First-principles data

According to DD-PBE0 on HSE06 geometries, technetium replacing aluminum (TcAl) in alpha-Al₂O₃ (charge -1, spin 1/2, about C3 symmetry, nucleus: Al with 6 O at 1.87 to 1.98 Å, 2.65 Å from the atom with the most spin) has an e²qQ/h of ²⁷Al of 2.49 MHz and a N↑ − N↓ in the atom's Voronoi cell of 0.006 electrons.
According to r2SCAN on HSE06 geometries, iron replacing aluminum (FeAl) in wurtzite AlN (charge -1, spin 2, about Cs symmetry, nucleus: Al with 4 N at 1.84 to 1.91 Å, 3.13 Å from the atom with the most spin, mean of 2 alike) has an e²qQ/h of ²⁷Al of -4.49 MHz and a N↑ − N↓ in the atom's Voronoi cell of 0.008 electrons.